DFT results

According to HSE06 hybrid DFT, the fluorine-scandium pair (F_O–Sc_Hf) in polar orthorhombic HfO2 (Pca21) (charge -1, spin 1/2, on the O site with 3 Hf at a mean 2.10 Å, about C1 symmetry, nucleus: Sc with 6 O at 2.11 to 2.36 Å and 1 F at 2.14 Å, part of the defect, 3.89 Å from the atom with the most spin) (remark: transition-metal guests' couplings missed their lab check; this charge is never the stable one; the electron may be partly the host's own) has a weakest principal component of the scandium-45 hyperfine interaction of -1.44 MHz, a ⁴⁵Sc A-tensor principal component of intermediate magnitude of -2.12 MHz, a principal ⁴⁵Sc hyperfine coupling constant (largest in magnitude) of -3.64 MHz and a ⁴⁵Sc hyperfine A_iso (core-polarization term) of -1.31 MHz.